First-principles data

1. U2MnC3 in No. 71: r2SCAN volume 13.3 Å³/atom